First-principles data

* monoclinic InGa3Se4 (P2/m, No. 10): HSE06+D3 mean layer spacing 8.330 Å
* monoclinic Sn2HfF8 (C2/m, No. 12): rVV10 mean layer spacing 4.731 Å
* monoclinic Mo2SSe2Te (Cm, No. 8): HSE06+D3 mean layer spacing 6.704 Å
* InSeF (C2/m): HSE06+D3 mean layer spacing 5.790 Å
* orthorhombic Ge2SeTe (Pmc2_1, No. 26), 2D form, number of layers: 2: r²SCAN+rVV10 (remark: doubtful: the cells may differ in a second way, such as a distortion that only some of them made, so their differences needn't come from the stated change) mean layer spacing 6.054 Å
* monoclinic NbMoSe4 (C2/m, No. 12): r²SCAN+D3(BJ) mean layer spacing 6.408 Å
* monoclinic WMo4S10 (Cm, No. 8): r²SCAN+D3(BJ) mean layer spacing 6.156 Å
* SnSe5 (C2/m): HSE06+D3 mean layer spacing 6.307 Å
* monoclinic arsenic(III) selenide (As2Se3) (C2/m, No. 12): r²SCAN+D3(BJ) mean layer spacing 6.789 Å
* monoclinic MnNb2S6 (C2/m, No. 12): r²SCAN+rVV10 (remark: not the ground state) mean layer spacing 5.940 Å
* monoclinic TiSnS3Se (Pm, No. 6): HSE06+D3 mean layer spacing 6.078 Å
* monoclinic Bi2Sb2STe5 (P2/m, No. 10): HSE06+D3 mean layer spacing 10.18 Å
* monoclinic Hf2VSnS8 (P2/m, No. 10): r²SCAN+D3(BJ) mean layer spacing 5.860 Å
* monoclinic W3Mo2S6Se4 (Cm, No. 8): r²SCAN+D3(BJ) mean layer spacing 6.346 Å
* monoclinic TaSn2PtSe8 (Pm, No. 6): r²SCAN+D3(BJ) mean layer spacing 6.078 Å
* monoclinic HfSnS2Te2 (P2/m, No. 10): r²SCAN+D3(BJ) mean layer spacing 6.536 Å
* monoclinic Ta2CrS6 (C2/m, No. 12): r²SCAN+D3(BJ) mean layer spacing 5.970 Å
* BaSbSe2F (P21/c): r²SCAN+D3(BJ) mean layer spacing 14.31 Å
* monoclinic CoSeBr (C2/m, No. 12): r²SCAN+rVV10 mean layer spacing 5.870 Å
* monoclinic AsS2 (C2, No. 5): HSE06+D3 mean layer spacing 4.983 Å
* PdGeSe4 (P2/m): rVV10 mean layer spacing 5.751 Å
* monoclinic NbMo2S5Se (Cm, No. 8): r²SCAN+D3(BJ) mean layer spacing 6.077 Å
* monoclinic ZrMoS2Te2 (Cm, No. 8): r²SCAN+D3(BJ) mean layer spacing 6.518 Å
* SnGeSTe (Pm): r²SCAN+rVV10 mean layer spacing 11.24 Å
* Sn2Ge2S3Se5 (Pm): HSE06+D3 mean layer spacing 6.254 Å
* monoclinic PtTa2S6 (C2/m, No. 12): r²SCAN+D3(BJ) mean layer spacing 5.845 Å
* monoclinic BiSbSeTe2 (Cm, No. 8): r²SCAN+D3(BJ) mean layer spacing 10.12 Å
* monoclinic NbFeSe2 (P2_1/c, No. 14): r²SCAN+D3(BJ) mean layer spacing 6.629 Å
* monoclinic titanium(II) chloride (TiCl2) (C2/m, No. 12): HSE06+D3 mean layer spacing 6.394 Å
* monoclinic VTeSe4 (C2/m, No. 12): rVV10 mean layer spacing 6.002 Å
* monoclinic ZrSnSe4 (C2/m, No. 12): r²SCAN+D3(BJ) mean layer spacing 6.175 Å
* BiSbTe3 (P21/m): r²SCAN+D3(BJ) mean layer spacing 10.42 Å